Calculated properties

* monoclinic HfO₂ (P2₁/c), baddeleyite phase, a < b < c, β = 100°, equibiaxial tensile strain in the (100) plane, relaxed along the plane normal: r2SCAN strain energy (at 0.8% biaxial strain) 2.0 meV/atom, strain energy (at 2% biaxial strain) 12.0 meV/atom, strain energy (at 3% biaxial strain) 26.4 meV/atom, strain energy (at 4% biaxial strain) 45.4 meV/atom, strain energy (at 4.8% biaxial strain) 62.7 meV/atom, strain energy (at 5% biaxial strain) 67.5 meV/atom
* one Sn atom on free-standing monolayer 1H-WS2 with one W vacancy: RPBE on r2SCAN+rVV10 geometries (remark: the same calculation in r2SCAN+rVV10 missed its lab check) binding energy (at its deepest site, against the free atom, positive if bound) 3.56 eV, energy relative to the free atom (at the transition state for passing through) -1.79 eV, energy relative to an adatom on the pristine sheet (at its deepest site) -3.09 eV, energy relative to an adatom on the pristine sheet (at the transition state for passing through) -1.32 eV
* the reaction NH3* + Br* → NH2* + HBr* on Al-terminated Al3Ti(110): rev-vdW-DF2 (remark: this method missed its lab check; a lower path, on which other bonds change too, may exist; a lower minimum lies just before the saddle) activation barrier from the separately adsorbed reactants 1.43 eV
* diamond cubic Si (Fd3̄m), silicon vacancy next to fluorine in an interstitial position, charge -1, spin 1, about C3v symmetry, nucleus: F with 1 Si at 1.63 Å, part of the defect, 2.82 Å from the atom with the most spin: HSE06 (remark: rough, as it's sensitive to the k-mesh; in a test radical the isotropic part was over 25% off the all-electron value) isotropic ¹⁹F hyperfine coupling a -1.88 MHz, axial ¹⁹F hyperfine coupling b (A∥ = a + 2b) -7.22 MHz
* second transition state (TS2) for breaking the Si-N bond of the Si3N4 model cluster Si(OH)₃-NH₂ with H₂F₃⁻(aq), 3 further explicit waters, etchant at 1 mol/L, associative path; at this point: Si-N breaks: ωB97M-V/SMD//B3LYP-D4 Si-N Wiberg bond order (bond to the leaving group) 0.12, intrinsic atomic orbital charge on the central Si 1.96 e, intrinsic atomic orbital charge on the leaving N -0.85 e
* cleavage of the Zr-N bond by aqueous F⁻ in the Zr(OH)₃-NHZr(OH)₃ cluster model of an oxidized Zr nitride surface, 1 M etchant, 3 more waters treated explicitly, bond from the metal to the incoming group forms first: ωB97M-V/C-PCM//B3LYP-D4 (remark: this method missed its lab check; the metal has fewer neighbors than in many solids, so may react far more easily than its film; the metal may hold too few waters; ωB97M-V's barriers on metals are below measured ones; forms with a further bridge, which can be much lower, were left out) Gibbs energy barrier at 25 °C (largest rise from the reactants or any minimum reached first) 66.8 kJ/mol, log10 of the Eyring rate per bond in s⁻¹ (25 °C, 1 mol/L of etchant) 1.1
* Al(CH₃CH(CH₂)CH₃)2F/Al₃Ta(110) (Al-terminated): rev-vdW-DF2 zero-point energy change on adsorption -0.02 eV, net Bader charge on the adsorbate -1.02 e, work function change on adsorption (one adsorbate per 1.86 nm²) -0.22 eV, highest harmonic wavenumber of the adsorbate 3001 cm-1
* amorphous InGaZnO4 of low density (5.53 g/cm³), In atom (neighbours O at 2.03, 2.09, 2.17, 2.18 and 2.21 Å; nearest metal In at 3.12 Å; 2.29 Å from the defect) at an O vacancy (charge +1; the missing O was bonded to 3 In; nearest metals In at 2.1 Å, In at 2.3 Å, In at 2.4 Å, Ga at 3.6 Å and Zn at 3.7 Å): HSE06 on r2SCAN geometries (remark: a learned potential made the glass; this form is never the stable one in HSE06) net s spin on the atom (in its PAW sphere) 0.005 electrons, net p spin on the atom (in its PAW sphere) 0.001 electrons, net d spin on the atom (in its PAW sphere) 0.001 electrons
* gas-phase reaction [CH3][N]1[SiH]2[N]([CH3])[C]12[CH3] → [CH3][N]1[Si]2[N]([CH3])[C]12[CH3] + H: optB88-vdW//PBE0-D3(BJ) (remark: not checked against measurements) reaction enthalpy at 298 K 297.9 kJ/mol
* isolated neutral Ca–W atom pair, lowest-lying state found, central collision (b = 0), energy in the centre-of-mass frame: scalar-relativistic PBE0 (remark: not checked against measurements; lacks spin-orbit coupling, which matters here) distance of closest approach (at 1 eV) 2.136 Å, distance of closest approach (at 3 eV) 1.870 Å, distance of closest approach (at 10 eV) 1.590 Å, distance of closest approach (at 30 eV) 1.353 Å, distance of closest approach (at 100 eV) 1.076 Å
* gaseous VI, name: vanadium monoiodide: r2SCAN-D4//ωB97X-D3(BJ) (remark: not checked against measurements) adiabatic ionization energy 7.25 eV
* V,N-codoped polar orthorhombic Hf₀.₅Zr₀.₅O₂ (Pca2₁) with V on 12.5% of cation sites and N on 6.25% of anion sites, fully relaxed, single Hf₁₄Zr₁₄V₄O₆₀N₄ SQS: r2SCAN+rVV10 (remark: not checked against measurements) lattice constant a 5.298 Å, lattice constant b 5.009 Å, lattice constant c 5.056 Å
* otherwise clean Si₀.₇₅Ge₀.₂₅ (001) surface with its 2×1 reconstruction, reaction H* + H* → H2(g) (recombinative desorption) at the two atoms of one dimer (Si-H and Si-H), 2.41 nm² surface cell: transition-state theory on RPBE//r2SCAN+rVV10 (remark: r2SCAN+rVV10 missed its lab check on barriers; one random arrangement of the alloy) log10 of the rate constant of crossing the barrier in s⁻¹ (400 °C) -3.2, log10 of the rate constant of crossing the barrier in s⁻¹ (600 °C) 0.6, log10 of the rate constant of crossing the barrier in s⁻¹ (800 °C) 3.0, log10 of the rate constant of crossing the barrier in s⁻¹ (1000 °C) 4.7
* orthorhombic ZrSi (Cmcm), chemical (antisite) disorder, S_LRO = 0.75, versus 1 for the ordered crystal and 0 for random site occupancy: PBEsol (remark: the lattice partly rebuilt itself on relaxing; a cell changed shape, which a film might not allow) typical distance from Si to the nearest Si 2.42 Å, typical distance from Si to the nearest Zr 2.69 Å, typical distance from Zr to the nearest Zr 3.09 Å
* clean TiN(100) surface, reaction RuCp2 → C10H9Ru* + H* (by C-H scission, on the surface's metal atoms; RuCp2 = bis(cyclopentadienyl)ruthenium) at a full inhibitor layer of bis(dimethylamino)dimethylsilane (bound by SiMe2(NMe2)2 → SiC4H12N* + C2H6N*; 1.1 per nm²), less one molecule per cell,, 1.78 nm² supercell: r2SCAN+rVV10 (remark: not checked against measurements; other bonds change too) reaction energy (from the separated reactants to the adsorbed products) -0.16 eV
* amorphous indium gallium zinc oxide with an atomic ratio of In:Ga:Zn = 3:1:1, Zn atom (bonded to 4 O; 3.26 Å from the defect) at an O vacancy (charge 0; the missing O was bonded to 3 In; nearest metals In at 1.7 Å, In at 2.0 Å, In at 2.6 Å, Zn at 3.3 Å and In at 3.6 Å): LAK on r2SCAN geometries (remark: such values missed their lab check; a learned potential made the glass) quadrupole coupling C_Q of ⁶⁷Zn 20.2 MHz